Compound & Symmetry & Functional & Atomic volume [Å³/atom] \\
\hline
monoclinic Sr$_{5}$Ge$_{2}$N$_{6}$ & C2/m, no. 12 & r2SCAN & 17.7 \\